Calculated properties

Formula  Space group  System  Functional  Remark  Result
AgI2Rb  No. 164  -  DFT (PBEsol)  -  lowest q = 0 optical phonon frequency ν_opt (minus sign if imaginary) 48.33 cm^-1
C2TaTi  No. 123  -  revPBE  -  calculated band gap 0.00 eV
Ag3CsO2  No. 164  -  DFT (r2SCAN)  -  hole effective mass (harmonic mean over directions) 0.801 m_0
ZrVMo2Si4  Pmm2  on the lattice of ZrTiMo2Si4  DFT (PBEsol)  -  calculated band gap 0.00 eV
Cs2S  No. 62  -  DFT (PBEsol)  -  CBM effective mass 0.29 m_0
ordered Sc0.5Ga0.5N  No. 166  keeping the ScAlN2 lattice  DFT (PBEsol)  -  static dielectric constant κ 36.0
AlAs5In6N2  No. 8  -  TPSS  doubtful: it includes the strain energy of another functional's geometry  E_form -0.06 eV per atom
F2OSn2  No. 12  (001)-plane biaxial strain: +1%  DFT (LDA)  doubtful: the k-points may have missed a band edge, or a crossing of bands  calculated band gap 2.44 eV